Computed values

Compound, Symmetry, System, Functional, Remark, Fermi contact hyperfine constant for ¹⁹F [MHz], ¹⁹F dipolar hyperfine coupling T (A∥ = A_iso + 2T) [MHz]
ZrHfO4, "Pc, #7", "gallium replacing hafnium neighboring fluorine replacing oxygen, polar orthorhombic phase, Hf and Zr in alternate (001) planes, charge -1, spin 1/2, on the O site with 2 Hf and 1 Zr at a mean 2.11 Å, about C1 symmetry, nucleus: F with 1 Hf at 2.07 Å and 1 Zr at 2.20 Å, part of the defect, 2.54 Å from the atom with the most spin", r²SCAN on HSE06 geometries, this charge is never the stable one; in a test radical the isotropic part was over 25% off the all-electron value, 294, 30.3
monoclinic ZrO2, "P2_1/c, #14", "fluorine at an interstitial site neighboring aluminum replacing zirconium, charge -1, spin 1/2, about C1 symmetry, nucleus: F with 3 Zr at 2.15 to 2.64 Å and 3 O at 2.40 to 2.44 Å, part of the defect, 2.4 Å from the atom with the most spin", PBEsol on HSE06 geometries, this charge is never the stable one; in a test radical the isotropic part was over 25% off the all-electron value, -5.16, -3.60
4H-SiC, "P6_3mc, #186", "gallium replacing silicon neighboring fluorine replacing carbon, 4H polytype, charge +1, spin 1/2, on the hexagonal site of Si and the quasi-cubic site of C, about C1 symmetry, nucleus: F with 2 Si at 1.87 to 1.88 Å, part of the defect, 2.57 Å from the atom with the most spin", DFT-HSE06, this charge is never the stable one; in a test radical the isotropic part was over 25% off the all-electron value, 1667, 59.9
HfO2, "Pca2_1, #29", "fluorine replacing oxygen neighboring fluorine replacing oxygen, charge -1, spin 1/2, on the O site with 3 Hf at a mean 2.10 Å and the O site with 4 Hf at a mean 2.18 Å, about C1 symmetry, nucleus: F with 3 Hf at 2.12 to 2.30 Å, 1 F at 2.24 Å and 2 O at 2.32 to 2.43 Å, part of the defect, 3.28 Å from the atom with the most spin", PBEsol on HSE06 geometries, this charge is never the stable one; the electron may be partly the host's own; in a test radical the isotropic part was over 25% off the all-electron value, 59.2, 10.3